Calculated properties

With transition-state theory on RPBE-D3(0) on r²SCAN+rVV10 geometries, we obtain for one S atom on free-standing monolayer h-BN with a 21.8° tilt grain boundary of pentagons and heptagons containing B–B bonds (the relaxed defect's two sides differ, and one is called the upper) (remark: not checked against measurements; bonds of the sheet break open; a lower site may be missing; the atom probably desorbs more easily than it passes; rough, by a factor of ten or more; no tunnelling) a log10 of the rate of crossing the barrier through the sheet in s⁻¹ (from where it lands from above, 25 °C) of -65.5 and a log10 of the rate of crossing the barrier through the sheet in s⁻¹ (from where it lands from above, 400 °C) of -22.0.

Calculations on an isolated H atom on free-standing pristine single-layer 1H-WS2 with transition-state theory on HSE06-D3(BJ) on r²SCAN+rVV10 geometries (remark: not checked against measurements; bonds of the sheet break open; the atom probably desorbs more easily than it passes; rough, by a factor of ten or more; no tunnelling) yield a log10 of the rate of crossing the barrier through the sheet in s⁻¹ (from where it lands, 25 °C) of -4.2 and a log10 of the rate of crossing the barrier through the sheet in s⁻¹ (from where it lands, 400 °C) of 5.5.

Calculations on a single N atom on free-standing monolayer 1H-WS2 with two S vacancies, one per face, as close together as possible with transition-state theory on RPBE-D3(0) on r²SCAN+rVV10 geometries (remark: not checked against measurements; bonds of the sheet break open; only between two bound sites, not for getting free; leaving the opening costs more; rough, by a factor of ten or more; no tunnelling) yield a log10 of the rate of crossing the barrier through the sheet in s⁻¹ (from where it lands, 25 °C) of 6.8 and a log10 of the rate of crossing the barrier through the sheet in s⁻¹ (from where it lands, 400 °C) of 10.3.

Calculations on an isolated Br atom on free-standing pristine single-layer 1H-WS2 with transition-state theory on HSE06-D3(BJ) on r²SCAN+rVV10 geometries (remark: not checked against measurements; bonds of the sheet break open; new bonds form within the sheet; the atom probably desorbs more easily than it passes; rough, by a factor of ten or more; no tunnelling) yield a log10 of the rate of crossing the barrier through the sheet in s⁻¹ (from where it lands, 25 °C) of -147.9 and a log10 of the rate of crossing the barrier through the sheet in s⁻¹ (from where it lands, 400 °C) of -59.4.